Computed values

BaNi2P4 (Immm)
functional: r²SCAN
electronic density of states near the Fermi level (within about 0.2 eV): 0.294 states/eV per atom